Simulation summary

[DFT (PBEsol)] TaNbPt2Pd8 (space group C2/m), uniaxially strained by +3% along [100]: volume = 15.1 Å³ per atom
[HSE06 hybrid DFT] Rh3PtGa2 (space group P2/m), (001) plane strained biaxially by +2%: calculated band gap = 0.00 eV
[PBEsol+D3] In4Ga2Sb5As (space group P3m1): formation energy = -0.09 eV per atom
[DFT (PBEsol)] Al2VAsO8 (space group F-43m): formation energy = -2.14 eV per atom